Simulation summary

With ωB97M-V/C-PCM//B3LYP-D4, we obtain for the aqueous reaction between the OH⁻ anion and Si(SiH3)3-H (a cluster analogue of silicon) that breaks the Si–H bond (3 additional explicit water molecules, 1 M etchant, associative mechanism) (remark: this method missed its lab check) a Gibbs energy of activation at 25 °C taken as the largest increase from the reactants or any preceding minimum of 76.8 kJ/mol and a per-bond log10 TST rate (rate in s⁻¹) for 1 M etchant at T = 25 °C of -0.7.
Calculations on OH⁻-induced Si–Si cleavage of SiH2(OH)-SiH(SiH3)2 in water (cluster model for Si) (direct reaction in 1 M etchant without forming an adduct, 3 extra explicit solvent waters) with PBE0-D3(BJ)/SMD//B3LYP-D4 (remark: this method missed its lab check) yield a Gibbs energy of activation at 25 °C taken as the largest increase from the reactants or any preceding minimum of 72.0 kJ/mol and a per-bond log10 TST rate (rate in s⁻¹) for 1 M etchant at T = 25 °C of 0.2.
With PBE0-D3(BJ)/SMD//B3LYP-D4, we obtain for HCl attack on an InCl2(H2O)-SbH2 cluster representing InSb with In–Sb bond rupture in aqueous medium (reactants plus 3 explicit H2O, preformed etchant complex conc. 1 M, incoming group attaches to the metal first) (remark: this method missed its lab check; the metal has fewer neighbors than in many solids, so may react far more easily than its film; the metal may hold too few waters; ωB97M-V's barriers on metals are below measured ones) a Gibbs energy of activation at 25 °C taken as the largest increase from the reactants or any preceding minimum of 78.3 kJ/mol and a common logarithm of the transition-state theory (TST) rate per bond per second with 1 molar pre-associated etchant at 25 °C of -0.9.
Calculations on the aqueous cleavage of the Si-N bond of Si(NH2)-NH at a corner of the cage Si4(NH)6, whose other corners bear H (a cluster model of silicon nitride) by H3PO4 (3 further explicit waters, etchant at 1 mol/L, an alternative to the lowest path found, associative path) with PBE0-D3(BJ)/SMD//B3LYP-D4 (remark: this method missed its lab check; ωB97M-V's Si-N barriers are far below those from measured etch rates) yield a Gibbs energy of activation at 25 °C taken as the largest increase from the reactants or any preceding minimum of 26.5 kJ/mol.
With ωB97M-V/SMD//B3LYP-D4, we obtain for the reaction in which OH⁻ cleaves the Si–O bond of the borosilicate glass model fragment SiF3-OB(OH)2 in an aqueous medium (microsolvated by 3 extra waters, 1 mol/L etchant, associative route, not the most favorable path found) (remark: this method missed its lab check) a Gibbs energy of activation at 25 °C taken as the largest increase from the reactants or any preceding minimum of 64.1 kJ/mol.
Calculations on the breaking of the Si-O bond in a cluster model of SiO2, Si(OH)F2-OSi(OH)3, on reaction with OH⁻ in the aqueous phase (3 additional explicit water molecules, 1 M etchant, associative mechanism) with PBE0-D3(BJ)/SMD//B3LYP-D4 (remark: this method missed its lab check) yield a Gibbs energy of activation at 25 °C taken as the largest increase from the reactants or any preceding minimum of 53.0 kJ/mol and a per-bond log10 TST rate (rate in s⁻¹) for 1 M etchant at T = 25 °C of 3.5.
With ωB97M-V/SMD//B3LYP-D4, we obtain for the aqueous cleavage of the Ge-F bond of Ge(OH)3-F by H2O2 (keeping its O-O bond) (3 additional explicit water molecules, 1 M etchant, associative mechanism) (remark: this method missed its lab check) a Gibbs energy of activation at 25 °C taken as the largest increase from the reactants or any preceding minimum of 51.6 kJ/mol, a per-bond log10 TST rate (rate in s⁻¹) for 1 M etchant at T = 25 °C of 3.8 and a decimal logarithm of the second-order Eyring rate coefficient per bond in dm³ mol⁻¹ s⁻¹ at 25 °C and infinite dilution of 3.8.
Calculations on the aqueous cleavage of the Si-N bond of Si(NH2)2F-NHSiH3 (a cluster model of silicon nitride) by HF2⁻ (2 further explicit waters, etchant at 1 mol/L, associative path) with PBE0-D3(BJ)/SMD//B3LYP-D4 (remark: this method missed its lab check; probably overstates the barrier, as another protonated group would leave first; ωB97M-V's Si-N barriers are far below those from measured etch rates) yield a Gibbs energy of activation at 25 °C taken as the largest increase from the reactants or any preceding minimum of 64.1 kJ/mol and a per-bond log10 TST rate (rate in s⁻¹) for 1 M etchant at T = 25 °C of 1.6.
Calculations on the aqueous cleavage of the Ga-O bond of Ga(OH)2(H2O)-OGa(OH)2(H2O) (a cluster model of Ga2O3) by H2PO4⁻ (3 further explicit waters, etchant at 1 mol/L, a path on which the metal first binds the new group) with ωB97M-V/C-PCM//B3LYP-D4 (remark: this method missed its lab check; the metal has fewer neighbors than in many solids, so may react far more easily than its film; the metal may hold too few waters; ωB97M-V's barriers on metals are below measured ones; forms with a further bridge, which can be much lower, were left out) yield a Gibbs energy of activation at 25 °C taken as the largest increase from the reactants or any preceding minimum of 22.8 kJ/mol and a per-bond log10 TST rate (rate in s⁻¹) for 1 M etchant at T = 25 °C of 8.8.
Calculations on the aqueous cleavage of the Ge-H bond of GeH(SiH3)(OH)-H (a cluster model of SiGe) by HF (3 further explicit waters, etchant at 1 mol/L, associative path) with PBE0-D3(BJ)/SMD//B3LYP-D4 (remark: this method missed its lab check; ωB97M-V's barriers for Ge and SiGe are far above those from measured etch rates) yield a Gibbs energy of activation at 25 °C taken as the largest increase from the reactants or any preceding minimum of 118.5 kJ/mol and a per-bond log10 TST rate (rate in s⁻¹) for 1 M etchant at T = 25 °C of -8.0.
Calculations on the aqueous cleavage of the Ga-P bond of Ga(OH)2(H2O)-PH2 (a cluster model of GaP) by OH⁻ (3 further explicit waters, etchant at 1 mol/L, an alternative to the lowest path found, hydrolysis) with ωB97M-V/C-PCM//B3LYP-D4 (remark: this method missed its lab check; the metal has fewer neighbors than in many solids, so may react far more easily than its film; the metal may hold too few waters; ωB97M-V's barriers on metals are below measured ones) yield a Gibbs energy of activation at 25 °C taken as the largest increase from the reactants or any preceding minimum of 120.7 kJ/mol.
With LC-ωPBE-D3(BJ)/SMD//B3LYP-D4, we obtain for the aqueous cleavage of the Ti-O bond of Ti(OH)3-OSi(OH)3 (a cluster model of a silicate of Ti) by water (pure-water hydrolysis, 3 explicit water molecules added) (remark: this method missed its lab check; the metal has fewer neighbors than in many solids, so may react far more easily than its film; the metal may hold too few waters; ωB97M-V's barriers on metals are below measured ones; forms with a further bridge, which can be much lower, were left out) a Gibbs energy of activation at 25 °C taken as the largest increase from the reactants or any preceding minimum of 32.6 kJ/mol and a log10 of the per-bond transition state theory rate in s⁻¹ at 25 °C in pure H2O of 7.1.
With ωB97M-V/C-PCM//B3LYP-D4, we obtain for the combined attack of HF and H3O⁺ on an In(OH)F(H2O)-NHIn(OH)2(H2O) cluster representing InN with In–N bond rupture in aqueous medium (reactants plus 3 explicit H2O, preformed etchant complex conc. 1 M, incoming group attaches to the metal first) (remark: this method missed its lab check; the metal has fewer neighbors than in many solids, so may react far more easily than its film; the metal may hold too few waters; ωB97M-V's barriers on metals are below measured ones; forms with a further bridge, which can be much lower, were left out) a Gibbs energy of activation at 25 °C taken as the largest increase from the reactants or any preceding minimum of 85.9 kJ/mol and a common logarithm of the transition-state theory (TST) rate per bond per second with 1 molar pre-associated etchant at 25 °C of -2.3.
Calculations on acid hydrolysis of the Si–O bond in the SiO2 cluster model Si(OH)3-OSi(OH)3 by aqueous H3O⁺ (microsolvated by 4 extra waters, 1 mol/L etchant, associative route, not the most favorable path found) with r2SCAN-D4/SMD//B3LYP-D4 (remark: this method missed its lab check; probably too high, as the hydronium must stay beside the bond) yield a Gibbs energy of activation at 25 °C taken as the largest increase from the reactants or any preceding minimum of 76.8 kJ/mol.
Calculations on the aqueous cleavage of the Si-C bond of Si(OH)3-CH3 (a cluster model of a low-k organosilicate) by OH⁻ (3 further explicit waters, etchant at 1 mol/L, associative path) with PBE0-D3(BJ)/SMD//B3LYP-D4 (remark: this method missed its lab check) yield a Gibbs energy of activation at 25 °C taken as the largest increase from the reactants or any preceding minimum of 127.6 kJ/mol and a per-bond log10 TST rate (rate in s⁻¹) for 1 M etchant at T = 25 °C of -9.6.
Calculations on In-O cleavage by aqueous HO2⁻ (O-O bond preserved) in an In(OH)2(H2O)-OIn(OH)2(H2O) cluster representing In2O3 (3 additional explicit water molecules, 1 M etchant, pathway in which the metal first binds the incoming group) with LC-ωPBE-D3(BJ)/SMD//B3LYP-D4 (remark: this method missed its lab check; the metal has fewer neighbors than in many solids, so may react far more easily than its film; the metal may hold too few waters; ωB97M-V's barriers on metals are below measured ones; forms with a further bridge, which can be much lower, were left out) yield a Gibbs energy of activation at 25 °C taken as the largest increase from the reactants or any preceding minimum of 37.0 kJ/mol and a per-bond log10 TST rate (rate in s⁻¹) for 1 M etchant at T = 25 °C of 6.3.